Computed values

With r2SCAN+rVV10, we obtain for TaS2 (C2/m) an imaginary part of the interband dielectric function at 0.5 eV of 8.2, an imaginary part of the interband dielectric function at 0.75 eV of 2.8, an imaginary part of the interband dielectric function at 1 eV of 12, an imaginary part of the interband dielectric function at 1.25 eV of 22, an imaginary part of the interband dielectric function at 1.5 eV of 18 and an imaginary part of the interband dielectric function at 2 eV of 10.
With DFT-r2SCAN, we obtain for LaRuIrGa2 (I-4m2) an imaginary part of the interband dielectric function at 3 eV of 13 and an imaginary part of the interband dielectric function at 5 eV of 9.2.
Calculations on Sc2Ni4Pd2B (P4/mmm) with DFT-r2SCAN yield an imaginary part of the interband dielectric function at 0.5 eV of 23, an imaginary part of the interband dielectric function at 0.75 eV of 19, an imaginary part of the interband dielectric function at 1 eV of 27, an imaginary part of the interband dielectric function at 1.25 eV of 47, an imaginary part of the interband dielectric function at 1.5 eV of 44 and an imaginary part of the interband dielectric function at 2 eV of 29.
With DFT-r2SCAN, we obtain for BaRuN3 (Cmcm) an imaginary part of the interband dielectric function at 3 eV of 9.6 and an imaginary part of the interband dielectric function at 5 eV of 4.5.
Calculations on Nb2RuTe4 (C2/m) with DFT-r2SCAN yield an imaginary part of the interband dielectric function at 3 eV of 14 and an imaginary part of the interband dielectric function at 5 eV of 11.
With DFT-r2SCAN, we obtain for Zr3AlO (Cmcm) an imaginary part of the interband dielectric function at 3 eV of 13 and an imaginary part of the interband dielectric function at 5 eV of 7.5.
Calculations on Pd7AgP2 (I4/mmm) with DFT-r2SCAN yield an imaginary part of the interband dielectric function at 3 eV of 13 and an imaginary part of the interband dielectric function at 5 eV of 5.5.
Calculations on YAg7Zn5 (Imm2) with DFT-r2SCAN yield an imaginary part of the interband dielectric function at 0.5 eV of 117, an imaginary part of the interband dielectric function at 0.75 eV of 76, an imaginary part of the interband dielectric function at 1 eV of 58, an imaginary part of the interband dielectric function at 1.25 eV of 33, an imaginary part of the interband dielectric function at 1.5 eV of 20 and an imaginary part of the interband dielectric function at 2 eV of 12.